Simulation summary

## Co<sub>4</sub>B<sub>3</sub> [No. 15], ε = +3% along [010], all other strain components zero
PET-OMat-S (machine-learned potential) results
strain-induced change in total energy: 9.044 meV atom⁻¹
σ (uniaxial, tension positive): 11.40 GPa

## GaScO<sub>3</sub> [No. 160]
mBJ results
reciprocal of the direction-averaged inverse hole effective mass: 0.982 m_e

## MnFePdNi<sub>5</sub> [No. 123]
WC results
remark: doubtful
magnetization M: 1.21 μ_B/atom

## Pb<sub>2</sub>HfTiO<sub>6</sub> [No. 99]
DFT (PBEsol) results
formation energy per atom: -2.54 eV/atom

## NbSn<sub>2</sub>Te<sub>6</sub> [No. 12]
DFT (PBEsol) results
formation energy per atom: -0.20 eV/atom

## Se<sub>3</sub>Cl<sub>2</sub> [No. 14], ε = +2.4% along [100], all other strain components zero
r2SCAN+D3(BJ) results
remark: doubtful
reciprocal of the direction-averaged inverse hole effective mass: 1.734 m_e

## CoAgCu [No. 44], at 9 GPa
DFT (PBEsol) results
mean atomic volume: 12.3 Å³/atom

## t-ZrO<sub>2</sub>, [001], [100] shear strain component = +3%
PET-OMat-S (machine-learned potential) results
strain-induced change in total energy: 0.539 meV atom⁻¹
stress in shear: 0.496 GPa

## Fe<sub>2</sub>PtNi [No. 47]
r2SCAN meta-GGA results
magnetization M: 1.74 μ_B/atom

## hexagonal MnNiGe, biaxially strained by -2% in the (0001) plane
SevenNet-l3i5 (machine-learned potential) results
mean atomic volume: 12.3 Å³/atom

## SnSi<sub>5</sub>C<sub>3</sub>Ge<sub>3</sub> [No. 6]
DFT (PBE) results
remark: doubtful: it includes the strain energy of another functional's geometry
formation energy per atom: 0.33 eV/atom

## MnB<sub>2</sub>SnO<sub>6</sub> [No. 148]
PBE+U results
lattice parameter along the a axis: 4.835 Å
unit cell dimension c: 15.58 Å
measured: a = 4.787, c = 15.3 Å (tusionite, dolomite type)

## RuNi3Ge3Si [Pm], -2.4% biaxial strain in the (001) plane
DFT (PBEsol) results
lattice parameter along the a axis: 5.408 Å
b-axis lattice constant: 3.067 Å
unit cell dimension c: 6.211 Å
theoretical density: 8.434 g cm⁻³
average nearest-neighbor distance: 2.329 Å
minimum distance from Ni to its nearest neighbors: 2.258 Å

## Na5AuSb2 [R-3m]
DFT (PBE) results
theoretical density: 4.118 g cm⁻³
average nearest-neighbor distance: 3.019 Å
lattice parameter along the a axis: 5.328 Å
unit cell dimension c: 27.33 Å
avg. 1NN shell distance (Na site): 3.485 Å

## SrFe2HfO6 [P4/mmm]
TPSS results
magnetization M: 0.22 μ_B/atom

## LiBaGaF<sub>6</sub> [No. 149]
r2SCAN+D3(BJ) results
computed E<sub>g</sub> (direct): 6.942 eV